Computed values

Calculations on the etch step Cl2(g) → Cl (on 1 In and 1 O) + Cl (on 2 In), with the surface's In-O parted (Cl2 breaking its Cl-Cl bond) on In₂O₃(111) (bixbyite, Ia-3, clean surface) (1.78 nm² surface cell) with r2SCAN+rVV10 (remark: so low a frequency is only rough) yield a TS imaginary frequency (lower bound) of 83 cm-1.

With DD-RSH-CAM, we obtain for carbon replacing magnesium (C_Mg) in Mg₃CdTe₄ (P-43m, no. 215) (alloy with an ordered atomic arrangement) a PL band width W(300 K) for electron capture by the +1 state of 0.33 eV.

With r2SCAN+rVV10, we obtain for the reaction Si-Si + H2S → Si-SH + H-Si of one molecule with one Si-Si bond in amorphous SiC:H dielectric whose H atomic fraction is 42% (represented by Si₄₀C₄₄H₆₀) (at one 2.21 Å bond picked for a low transition state, with the attacked Si bonded to 1 H, 2 C and 1 Si, and the leaving Si to 3 C and 1 Si at angles of 88°, 100° and 115° to the bond, in the product) (remark: the glass is a bond-switching model; other bonds change too; the attacked bond doesn't fully break) a partial charge of the attacked silicon from Bader analysis of 2.58 e, a leaving Si Bader charge of 2.69 e, a Bader effective charge of the S atom originating from the molecule of -0.57 e and a partial charge (Bader) on the transferred H of -0.79 e.

Calculations on SrO-terminated tetragonal SrTiO₃(001), initially bare, with 5.0 O per nm² each replaced by 2 Cl (1.21 nm² surface cell) with r2SCAN+rVV10 (remark: a rebuilt layer, which a real surface needn't reach; from a provisional projection) yield an initial mean ICOHP of intact Ti–O backbonds, surface Ti later bonded to 1 added Cl of -4.44 eV and a mean ICOHP of the intact Ti–O back bonds after modification, for surface Ti bonded to 1 added Cl of -4.88 eV.

With harmonic transition-state theory on optB88-vdW//rev-vdW-DF2, we obtain for the reaction Ni(CH2CHCH2)(Cp)* → Ni(Cp)* + CH2CHCH2* on Si-terminated NiSi2(111) precovered with 5.2 I per nm² (1.15 nm² cell) (remark: the same calculation in rev-vdW-DF2 missed its lab check on clean surfaces' barriers; any barrier to entering the layer is left out; may be too fast, as any rise to the separated fragments isn't counted) a log10 of the unblocked reaction probability per gas-surface encounter at 300 °C (no blocking by the layer) of -0.6.

With r2SCAN+rVV10, we obtain for a surface O atom (bonded to 4 La; 1.1 Å below the adsorbate-free surface's top heavy atom) beside reacted SiHCl3 (split into Cl2HSi (on La and O) and Cl (on La)) on bare hexagonal La2O3(0001) (coverage 0.83 per nm²) (remark: other products may be lower) a shortest O–La bond length of 2.33 Å and a maximum bond distance r_max(O–La) of 2.48 Å.

Calculations on HCHO* dissociation to HCO* + H* on CO/Rh(111) with 9.9 CO species/nm² (surface cell area 1.01 nm²) with RPBE//rev-vdW-DF2 (remark: not checked against measurements) yield a reaction energy relative to isolated adsorbed species, without coadsorbate interactions of -0.08 eV.

With r2SCAN on r2SCAN+rVV10 geometries, we obtain for an N atom (in C4H13N2Si; bonded to 2 C and Si, and to Hf of the surface) of reacted SiH(NMe2)3 (split into C4H13N2Si (on Hf and O) and C2H6N (on Hf)) on clean monoclinic HfO₂(001) slab (areal coverage of 0.95 per square nanometer) (remark: the surface is metastable, as it has a lower form; other products may be lower) a Bader atomic charge q(N) in the electronic ground state of -1.50 e, a final-state partial charge on N from Bader analysis, including the charge of the core hole of -1.32 e and an increase in the adsorbate's Bader electron population with the core hole (an overestimate of the charge transfer) of 0.21.

Calculations on lanthanum interstitial in amorphous MgSiO₃ (EF halfway between the valence and conduction band edges) with r2SCAN (remark: not checked against measurements; a learned potential made the glass) yield a thermodynamically stable charge state of 3 e.

Calculations on one NH3 molecule in SiO₂ in non-crystalline form (at one cell's bottleneck, in a ring of 11 Si and 11 O atoms, centred 2.2 Å from the nearest atom of the undisturbed glass, closest contact H to O 2.10 Å) with rev-vdW-DF2 on r2SCAN+rVV10 geometries (remark: not checked against measurements; a learned potential made the glass; a lower path may be missing) yield a permeation barrier (highest point on the lowest-barrier path through the glass, relative to the free gas) of 0.62 eV and a diffusion energy barrier ΔE_diff (top of the easiest pathway through the glass, with the lowest-energy site as zero) of 1.36 eV.

Calculations on an isolated slab with 8 metal-atom layers built from bulk ferroelectric Pca21 Hf₀.₅Zr₀.₅O₂ in the (101) orientation (polar axis [001], Hf planes alternating with Zr planes, 1×2 cell, 1 × (O²⁻ adsorbed on the + face, O²⁻ removed from the − face) per 74 Å² cell) with r2SCAN+rVV10 (remark: not checked against measurements; the k-mesh can miss a band edge) yield an ionization energy (IE) of the surface toward which the polarization points of 6.75 eV, an ionisation energy I of the surface with negative bound charge of 6.06 eV, an electron affinity of the positive polar surface of 2.79 eV, an electron affinity (negative polarization face) of 2.10 eV and a calculated electronic band gap (counting any surface states) of 3.95 eV.

Calculations on a shorted capacitor of polar (Pca21) Hf0.5Zr0.5O2 (111) between Pt(111) electrodes (6 cation planes thick, ordered alloy, fcc Pt strained to fit the film, abrupt single-domain model, polarization counted from cubic fluorite, with 1/2 O added and 1/2 H added for each outermost cation at its top interface, polarized away from the top interface) with r2SCAN+rVV10 (remark: not checked against measurements; an electrode reconstructed) yield a P⊥ (E = 0, mid-film structure, vs. cubic fluorite) of 25.1 μC cm⁻², a displacement field D in the middle of the film of 23.3 μC cm⁻² and a through-thickness strain in the middle of the film relative to bulk strained to the same in-plane lattice of 0.1 %.

Calculations on zinc selenide (ZnSe) (F-43m, no. 216) ((111)[1-10] shear loading, all other σij = 0) with r2SCAN yield a strain normal to the shear plane at 21% shear strain of -0.2 %, a strain normal to the shear plane at 24.5% shear strain of -0.4 %, a strain normal to the shear plane at 28% shear strain of -0.7 %, a strain normal to the shear plane at 31.5% shear strain of -1.0 %, a strain normal to the shear plane at 35% shear strain of -1.3 % and a strain normal to the shear plane at 38.5% shear strain of -1.6 %.

With PBEsol at r2SCAN's lattice, we obtain for the nitrogen-copper pair (N_O–Cu_Zn) in zinc oxide (ZnO) (charge -1, C3v symmetry, local vibrational mode: the 2nd highest of 2, degenerate) (remark: its lab check passed, but had no case like this; may lie within the host's longitudinal optical band) a harmonic vibrational frequency of 584 cm-1.

With G0W0@ωB97X-D3(BJ)//ωB97X-D3(BJ), we obtain for gaseous SiHMe2Cl (name: chlorodimethylsilane) an EB of occupied level 7 (numbered from the HOMO, degenerate levels grouped) of 17.0 eV.

Calculations on an O atom (bonded to 2 In and 2 Zn at 1.98 to 2.40 Å) in In-Zn-O in the amorphous phase (In:Zn at. ratio 1:5) (pristine, quenched model 6) with HSE06 on r2SCAN geometries (remark: such values missed their lab check; a learned potential made the glass) yield a ¹⁷O QCC (C_Q) of 2.92 MHz.

With PBEsol on r2SCAN geometries, we obtain for nickel diffusion by exchange with a vacancy in niobium disilicide (NbSi₂) (P6₂22, no. 180) (Si-site substitutional–vacancy pair, vacancy also on the Si site) (remark: the same calculation in r2SCAN missed its lab check) an Ea for diffusion at constant cv of 0.85 eV.

With detailed balance with unit sticking on r2SCAN+rVV10//rev-vdW-DF2, we obtain for Mo(PhEt)2 adsorbed on Mo(111) (PhEt: ethylbenzene) (remark: the same calculation in rev-vdW-DF2 missed its lab check on binding energies; an adsorbate's ring lies on the surface, and has nearly left its metal; some starts fell apart, so it may be short-lived) a common logarithm of the desorption rate coefficient k_des in s⁻¹ at 200 °C of -15.1, a common logarithm of the desorption rate coefficient k_des in s⁻¹ at 300 °C of -9.3 and a common logarithm of the desorption rate coefficient k_des in s⁻¹ at 400 °C of -5.3.

Calculations on an O atom (bonded to 3 Ga; to 4 Ga without the defect; 3.91 Å from the defect) at an O vacancy with one H 2.4 Å away (charge -1; as H on metal; the missing O was bonded to 4 Ga; the metals nearest to the vacant site are Ga at 1.2 Å, Ga at 1.5 Å, Ga at 3.2 Å, Ga at 3.4 Å and Ga at 3.4 Å) in am-Ga₂O₃ with HSE06 on r2SCAN geometries (remark: such values missed their lab check; a learned potential made the glass; metals trap two of the electrons) yield a ¹⁷O QCC (C_Q) of 4.27 MHz.

Calculations on an O atom (bonded to 2 In, 1 Ga and 1 Zn at 1.97 to 2.20 Å) in a-InGaZnO (In:Ga:Zn = 4:1:1) (pristine, quenched model 5) with HSE06 on r2SCAN geometries (remark: such values missed their lab check; a learned potential made the glass) yield a ¹⁷O QCC (C_Q) of 2.82 MHz.

With PBEsol on HSE06 geometries, we obtain for the zinc-hafnium pair (Zn_Al–Hf_Al) in aluminum nitride (AlN) (charge +1, spin 1/2, about Cs symmetry, nucleus: Al with 4 N at 1.87 to 1.90 Å, 1.9 Å from the atom with the most spin) an aluminum-27 nuclear quadrupole coupling eQV_zz/h of 4.14 MHz and a Voronoi spin population of the atom of 0.001 electrons.

With r2SCAN, we obtain for an O atom (bonded to 1 In and 2 Ga; 2.60 Å from the defect) at an O vacancy holding one H (charge +1; as H on metal; the missing O was bonded to 2 In and 2 Ga; nearest metals Ga at 1.9 Å, Ga at 2.2 Å, In at 2.4 Å, In at 2.4 Å and Zn at 3.5 Å) in a-InGaZnO (In:Ga:Zn = 2:3:1) (remark: such values missed their lab check; a learned potential made the glass) a ¹⁷O QCC (C_Q) of 4.19 MHz and an asymmetry parameter of the nuclear quadrupole interaction of 0.52.

Calculations on an O atom (bonded to 2 In and 2 Ga; to 1 In and 2 Ga without the defect; 3.17 Å from the defect) at an O vacancy holding two H (charge +2; as one H on metal and a hydroxyl; the missing O was bonded to 2 In and 2 Ga; nearest metals Ga at 1.8 Å, Ga at 1.9 Å, In at 2.7 Å, In at 3.2 Å and Ga at 3.5 Å) in amorphous In-Ga oxide (In:Ga = 2:1) with LAK on r2SCAN geometries (remark: such values missed their lab check; a learned potential made the glass; includes a lasting rearrangement of the glass) yield a ¹⁷O QCC (C_Q) of 3.56 MHz.

Calculations on an O vacancy with added H near the HfO₂/Ge(001) interface (0.4 Å into amorphous HfO₂ from interface 1, the upper Ge(001) face against HfO₂) with r2SCAN (remark: one site in one model; includes a wider rearrangement of the stack; not checked against measurements) yield a H passivation (binding) energy vs. interstitial H at 1.4 Å depth in amorphous HfO₂, EF − EV = 0 in Ge, positive if bound of 0.12 eV.